First-principles data

With GGA-PBEsol, we obtain for Ta3Ru3Cu4 (P3m1) a density of states within about 0.2 eV of the Fermi level of 0.910 states/eV per atom.
With GGA-PBEsol, we obtain for Ti2NbMn3 (P4/mmm) a density of states within about 0.2 eV of the Fermi level of 0.878 states/eV per atom.
Calculations on HfMn2As2 (I4/mmm) with r²SCAN yield a density of states within about 0.2 eV of the Fermi level of 0.742 states/eV per atom.
With BLYP, we obtain for Ti3Ni2Cu (P-3m1) a density of states within about 0.2 eV of the Fermi level of 1.365 states/eV per atom.
Calculations on Ga5N2P2Sb (R3m) with mBEEF (remark: doubtful) yield a density of states within about 0.2 eV of the Fermi level of 0.161 states/eV per atom.
With WC, we obtain for Ba4Ni (Pm-3m) a density of states within about 0.2 eV of the Fermi level of 0.837 states/eV per atom.
Calculations on Ti2WAl2 (C2/m) (at p = 5 GPa) with GGA-PBEsol yield a density of states within about 0.2 eV of the Fermi level of 0.678 states/eV per atom.
Calculations on Mn4FePtNi4 (P4mm) with GGA-PBEsol yield a density of states within about 0.2 eV of the Fermi level of 0.898 states/eV per atom, a spin polarisation near the Fermi level of -22.64 %, a shear modulus (Hill average) of 53.33 GPa, a Young's modulus (Hill average) of 145.1 GPa, an elastic constant C11 of 206.9 GPa and an elastic constant C12 of 187.8 GPa.
With HSE, we obtain for YRh2Al2 (I4/mmm) a density of states within about 0.2 eV of the Fermi level of 0.439 states/eV per atom.
With LDA, we obtain for Ru6PtPd (Fm-3m) a density of states within about 0.2 eV of the Fermi level of 1.032 states/eV per atom.
With HSE, we obtain for YPd5Te (P4/mmm) a density of states within about 0.2 eV of the Fermi level of 0.236 states/eV per atom.
Calculations on Nb2Al (I4/mmm) with r²SCAN yield a density of states within about 0.2 eV of the Fermi level of 1.018 states/eV per atom, a mean Fermi velocity of 2.789 10⁵ m/s, a shear modulus (Hill average) of 48.65 GPa, a Young's modulus (Hill average) of 132.2 GPa, an elastic constant C11 of 218.9 GPa and an elastic constant C12 of 150.8 GPa.
With HSE, we obtain for TiMoFe2As4 (Pm) a density of states within about 0.2 eV of the Fermi level of 0.165 states/eV per atom, a spin polarisation near the Fermi level of 28.26 % and a largest spin moment on one atom of 3.195 μB.
With GGA-PBEsol, we obtain for Zr2Ir2Zn (P4/mbm) a density of states within about 0.2 eV of the Fermi level of 0.836 states/eV per atom.
With vdW-DF3-opt2, we obtain for TiMo2Cu (P4mm) a density of states within about 0.2 eV of the Fermi level of 0.907 states/eV per atom and a mean Fermi velocity of 2.523 10⁵ m/s.
Calculations on Al2GaP2As (Immm) (at 10 GPa) with MS-PBEl yield a density of states within about 0.2 eV of the Fermi level of 0.381 states/eV per atom.
With GGA-PBEsol, we obtain for Zr2IrNi3Si4 (P-4m2) (ε_biax = +1% in the (001) plane, all other strains zero) a density of states within about 0.2 eV of the Fermi level of 0.412 states/eV per atom.
With vdW-DF-C09, we obtain for Ti4C3O (R-3m) a density of states within about 0.2 eV of the Fermi level of 0.369 states/eV per atom.
With r²SCAN, we obtain for La2GaAl2Pb (P-6m2) a density of states within about 0.2 eV of the Fermi level of 0.400 states/eV per atom.
Calculations on Hf2Te (Cmcm) (lattice parameters set to Ti2Te values) with GGA-PBEsol yield a density of states within about 0.2 eV of the Fermi level of 0.595 states/eV per atom.
Calculations on ZrCo3Ge2Si2 (Pm) with HSE (remark: doubtful: it relaxed to a cell whose proportions differ from the given one's by over 8%) yield a density of states within about 0.2 eV of the Fermi level of 0.390 states/eV per atom, a shear modulus (Hill average) of 54.60 GPa, a Young's modulus (Hill average) of 146.6 GPa, a Poisson's ratio (Hill average) of 0.342, a longitudinal speed of sound in a polycrystal of 5.629 km/s and a transverse speed of sound in a polycrystal of 2.757 km/s.
With LDA, we obtain for Co3Ni2AgIn2 (R3m) a density of states within about 0.2 eV of the Fermi level of 1.683 states/eV per atom, a spin polarisation near the Fermi level of -71.64 % and a largest spin moment on one atom of 1.362 μB.
With LDA, we obtain for PdTa2Ge2 (C2/m) a density of states within about 0.2 eV of the Fermi level of 0.244 states/eV per atom.
With r²SCAN, we obtain for La4NiPt3Sn2 (Cm) (ε_biax = +2% in the (010) plane, all other strains zero) a density of states within about 0.2 eV of the Fermi level of 0.663 states/eV per atom, an energy relative to the unstrained cell of 10.96 meV/atom and a mean in-plane stress, positive in tension of 3.388 GPa.